First-principles data

Compound	Symmetry	Case	Theory	Computed VBM–CBM gap [eV]
KNa2As	Fm-3m	on the lattice of KNa2Sb	HSE12	0.8